## Gd1 I3 O9 (#14)
DFT (r2SCAN) results
site moments (Gd): 6.88 μB

## La8Rh2IrPt (P2/m)
DFT (r2SCAN) results
states at the Fermi level per eV per atom of its element (La 5d): 0.98
states at the Fermi level per eV per atom of its element (La 4f): 0.10
states at the Fermi level per eV per atom of its element (Rh 4d): 0.13
states at the Fermi level per eV per atom of its element (Ir 5d): 0.14
states at the Fermi level per eV per atom of its element (Pt 5d): 0.094

## O1 Pb1 Yb3 (#221)
DFT (r2SCAN) results
shear modulus: 48.9 GPa
Young's modulus: 118 GPa
Poisson ratio: 0.20
density: 11.2 g/cm³
hydrostatic bulk modulus: 66.3 GPa
universal anisotropy index: 0.01

## Fe2 Ge1 O4 (#88)
r²SCAN+U results
electron density of states mass: 0.37 m_e
effective density of conduction states at 300 K: 5.7e+18 per cm³
distance to the next conduction band of its spin: 0.89 eV
hole mass: 45 m_e
hole density of states mass: 20 m_e
effective density of valence states at 300 K: 2.2e+21 per cm³

## Ir1 Mg3 Si3 (#12)
DFT (r2SCAN) results
plasma frequency: 4.01 eV
rms Fermi velocity: 6.23 ×10⁵ m/s
resistivity times mean free path: 21.1 ×10⁻¹⁶ Ω m²
lowest plasma frequency: 2.88 eV
highest plasma frequency: 5.48 eV
resistivity times mean free path along best axis: 12.4 ×10⁻¹⁶ Ω m²

## Cu1 Rh1 S2 (#166)
DFT (r2SCAN) results
volume: 18.1 Å³ per atom

## Ca4 H6 O1 (#137)
DFT (r2SCAN) results
hole mass (in the ab plane): 5.5 m_e
hole mass (along c): 2.2 m_e

## Ba2 In3 Mg4 Sn1 (#115)
DFT (r2SCAN) results
field gradient Vzz (Ba): 3.02 ×10²¹ V/m²
field gradient's asymmetry (Ba): 0.69
quadrupole coupling size (Ba): 17.2 MHz
highest NQR line (Ba): 9.28 MHz
field gradient Vzz (Sn): -16.0 ×10²¹ V/m²
field gradient's asymmetry (Sn): 0.00

## Sr2P2TeO9 (P-1)
DFT (r2SCAN) results
elastic constant (C24): 5.2 GPa
elastic constant (C25): 6.0 GPa
elastic constant (C26): 11.8 GPa
elastic constant (C34): -18.5 GPa
elastic constant (C35): 9.9 GPa
elastic constant (C36): -6.2 GPa

## Cd2 F9 Pd1 Rb3 (#164)
hybrid DFT (HSE06) results
computed least direct gap: 3.74 eV

## C1 La2 Ru2 Zn2 (#12)
DFT (r2SCAN) results
plasma frequency: 3.36 eV
rms Fermi velocity: 3.77 ×10⁵ m/s
resistivity times mean free path: 17.2 ×10⁻¹⁶ Ω m²
lowest plasma frequency: 2.58 eV
highest plasma frequency: 3.93 eV
resistivity times mean free path along best axis: 12.5 ×10⁻¹⁶ Ω m²

## C4H8GeO8 (#14)
r²SCAN+rVV10 results
distance to the next valence band: 0.00 eV

## Be12 Pd1 (#139)
DFT (r2SCAN) results
states at the Fermi level: 0.13 per eV per atom

## Au2 Ni1 O4 Pd1 (#12)
r²SCAN+U results
largest spin moment within a sphere: 1.67 μB

## Cr1 O6 Ta1 Ti1 (#102)
r²SCAN+U results
gap slope with pressure: -6.8 meV/GPa
computed gap slope with log volume: 1.60 eV
computed least direct gap slope with log volume: 1.45 eV
log moment slope with log volume: 0.22
hydrostatic bulk modulus: 234 GPa

## Na2ScPuSe4 (P2/m)
r²SCAN+rVV10 shifted to the HSE06 gap results
refractive index at 589 nm (nearly perpendicular to the ab plane): 2.47
refractive index at 589 nm (along b): 2.94
refractive index at 589 nm (at 7° from a): 3.19